With DFT-PBE, we obtain for tetragonal Sr2AsNbO6 (space group P4/mmm, No. 123) a ΔHf of -2.41 eV/atom.
Calculations on hexagonal Co4InFeO7 (space group P6_3/mmc, No. 194) with PBE+U yield a ΔHf of -1.49 eV/atom.
Calculations on tetragonal BaPd2P2 (space group P4/mmm, No. 123) with revPBE (remark: doubtful: it includes the strain energy of another functional's geometry) yield a ΔHf of -0.77 eV/atom.
Calculations on orthorhombic HfTi2NbO8 (space group Imm2, No. 44) with r²SCAN+rVV10 (remark: doubtful: it includes the strain energy of another functional's geometry) yield a ΔHf of -3.40 eV/atom.
Calculations on fluorite calcium fluoride with DFT-r2SCAN yield a ΔHf of -4.23 eV/atom. In the lab, it shows a formation enthalpy of -1219.6 kJ/mol.
With DFT-PBE, we obtain for orthorhombic Cs4TlVP4 (space group I222, No. 23) a ΔHf of -0.46 eV/atom.
Calculations on In3Ga2AlAs6 (space group C222) with PET-OMAD-S (machine-learned potential) yield a ΔHf of -0.26 eV/atom.
Calculations on orthorhombic germanium difluoride (GeF2) (space group P2_12_12_1, No. 19) with DFT (LDA) (remark: doubtful: it includes the strain energy of another functional's geometry) yield a ΔHf of -2.22 eV/atom. In the lab, it shows a formation enthalpy of -157.35 kcal/mol (298 K).
With SevenNet-0 (machine-learned potential), we obtain for cubic NiCu2Ti (space group F-43m, No. 216) a ΔHf of -0.21 eV/atom.
With DFT-PBEsol, we obtain for rhombohedral BiSbSTe2 (space group R3m, No. 160) a ΔHf of 0.00 eV/atom.
Calculations on hexagonal BaAu5 (space group P6/mmm, No. 191) with vdW-DF2 yield a ΔHf of -0.55 eV/atom.
Calculations on cubic Ta3Al (space group Pm-3n, No. 223) with DFT-PBEsol yield a ΔHf of -0.11 eV/atom. In the lab, Ta3Al (phase not stated) shows a formation enthalpy of -37.2 kJ/mol (298 K, Knudsen effusion mass spectrometry).
With revPBE+D3(BJ), we obtain for PbSnPSb (space group R3m) a ΔHf of 0.20 eV/atom.
Calculations on LiVTe2 (space group R-3m) with PET-OMat-S (machine-learned potential) yield a ΔHf of -0.53 eV/atom.
Calculations on tetragonal Ba3HfZr2O9 (space group P4/mmm, No. 123) with WC (remark: doubtful: it includes the strain energy of another functional's geometry) yield a ΔHf of -3.40 eV/atom.
Calculations on trigonal Cd3S2Te (space group P3m1, No. 156) with WC yield a ΔHf of -0.50 eV/atom.